DFT results

Crystal & Space group & Method & a [Å] & c [Å] & Mass density [g cm⁻³] & Mean nearest-neighbour distance [Å] \\
\hline
NaSb2NbO6 & P4mm & PBE+D3(BJ) & 3.857 & 9.685 & 5.249 & 2.081 \\